First-principles data

Compound; System; Functional; Remark; Result
a-InGaZnO (In:Ga:Zn = 5:1:3); "O atom (bonded to 4 In; to 3 In without the defect; 3.73 Å from the defect) at an O vacancy holding one H (charge -1; as H on metal; the missing O was bonded to 3 In and 1 Zn; nearest metals In at 1.9 Å, Zn at 2.3 Å, In at 2.3 Å, In at 2.5 Å and In at 3.7 Å)"; r2SCAN meta-GGA; "such values missed their lab check; a learned potential made the glass; it may ionize in a larger cell; metals trap two of the electrons, and in HSE06 such forms are almost never as stable as charge +1"; "quadrupole coupling C_Q of ¹⁷O 1.96 MHz; field-gradient asymmetry η 0.71"
amorphous InGaZnO4 (cooled at 270 K/ps); O atom (bonded to 1 Ga and 2 Zn at 1.78 to 1.93 Å), defect-free, quenched sample 1; r2SCAN with semicore states; "such values missed their lab check; a learned potential made the glass"; quadrupole coupling C_Q of ¹⁷O 5.30 MHz
amorphous In-Ga-Zn oxide (In:Ga:Zn = 5:1:6); "O atom (bonded to 1 In, 1 Ga and 2 Zn; 2.64 Å from the defect) at an O vacancy holding two H (charge +2; as one H on metal and a hydroxyl; the missing O was bonded to 1 In, 1 Ga and 1 Zn; nearest metals Zn at 1.7 Å, Ga at 2.0 Å, In at 2.8 Å, Zn at 3.3 Å and Zn at 3.3 Å)"; r2SCAN meta-GGA; "such values missed their lab check; a learned potential made the glass"; "quadrupole coupling C_Q of ¹⁷O 3.34 MHz; field-gradient asymmetry η 0.72"
a-InGaZnO (In:Ga:Zn = 4:1:1); O atom (bonded to 2 In and 1 Ga at 1.83 to 2.16 Å), pristine structure from quench run 3; HSE06 on r2SCAN geometries; "such values missed their lab check; a learned potential made the glass"; quadrupole coupling C_Q of ¹⁷O 4.56 MHz
amorphous In-Ga-Zn oxide (In:Ga:Zn = 2:1:2); "O atom (bonded to 3 In; 3.89 Å from the defect) at an O vacancy holding one H (charge -1; as H on metal; the missing O was bonded to 1 In, 1 Ga and 1 Zn; nearest metals Ga at 1.8 Å, Zn at 2.0 Å, In at 2.5 Å, Zn at 3.0 Å and Zn at 3.3 Å)"; HSE06 on r2SCAN geometries; "such values missed their lab check; a learned potential made the glass; it may ionize in a larger cell; metals trap two of the electrons, and in HSE06 such forms are almost never as stable as charge +1; includes a lasting rearrangement of the glass"; quadrupole coupling C_Q of ¹⁷O 5.14 MHz
amorphous In-Ga-Zn oxide (In:Ga:Zn = 3:2:1); O atom (bonded to 3 In and 1 Ga at 1.94 to 2.36 Å), defect-free, quenched sample 2; HSE06 on r2SCAN geometries; "such values missed their lab check; a learned potential made the glass"; quadrupole coupling C_Q of ¹⁷O 3.47 MHz
amorphous indium zinc oxide with an atomic In:Zn ratio of 1:1; "O atom (bonded to 4 In; 3.69 Å from the defect) at an O vacancy holding two H (charge +2; as one H on metal and a hydroxyl; the missing O was bonded to 3 In and 1 Zn; nearest metals Zn at 1.9 Å, In at 2.2 Å, In at 2.2 Å, In at 2.7 Å and Zn at 3.3 Å)"; HSE06 on r2SCAN geometries; "such values missed their lab check; a learned potential made the glass; the structure isn't a minimum in HSE06"; quadrupole coupling C_Q of ¹⁷O 6.59 MHz
amorphous indium gallium oxide with an atomic In:Ga ratio of 2:1; "O atom (bonded to 3 Ga; 3.21 Å from the defect) at interstitial H (charge -1; as a hydroxyl; nearest metals Ga at 2.4 Å, In at 2.6 Å, In at 2.6 Å, Ga at 2.8 Å and In at 2.9 Å)"; HSE06 on r2SCAN geometries; "such values missed their lab check; a learned potential made the glass; metals trap two of the electrons, and in HSE06 such forms are almost never as stable as charge +1"; quadrupole coupling C_Q of ¹⁷O 6.29 MHz
a-InGaZnO (In:Ga:Zn = 1:2:1); O atom (bonded to 1 In, 1 Ga and 2 Zn at 1.90 to 2.16 Å), pristine structure from quench run 1; r2SCAN meta-GGA; "such values missed their lab check; a learned potential made the glass"; "quadrupole coupling C_Q of ¹⁷O -1.76 MHz; field-gradient asymmetry η 0.20"
a-In2O3; "O atom (bonded to 3 In; 3.93 Å from the defect) at an O vacancy holding two H (charge +2; as one H on metal and a hydroxyl; the missing O was bonded to 4 In; nearest metals In at 2.1 Å, In at 2.5 Å, In at 2.8 Å, In at 2.9 Å and In at 3.5 Å)"; r2SCAN meta-GGA; "such values missed their lab check; a learned potential made the glass"; "quadrupole coupling C_Q of ¹⁷O 4.72 MHz; field-gradient asymmetry η 0.34"
a-InGaZnO (In:Ga:Zn = 1:3:2); O atom (bonded to 1 In, 2 Ga and 1 Zn at 1.88 to 2.30 Å), pristine structure from quench run 3; r2SCAN with semicore states; "such values missed their lab check; a learned potential made the glass"; quadrupole coupling C_Q of ¹⁷O -1.97 MHz
amorphous Ga-Zn oxide (Ga:Zn = 1:5); "O atom (bonded to 4 Zn; 3.92 Å from the defect) at an O vacancy (charge +2; the missing O was bonded to 4 Zn; nearest metals Zn at 2.3 Å, Zn at 2.7 Å, Zn at 2.8 Å, Zn at 3.4 Å and Zn at 3.7 Å)"; LAK on r2SCAN geometries; "such values missed their lab check; a learned potential made the glass"; quadrupole coupling C_Q of ¹⁷O -1.59 MHz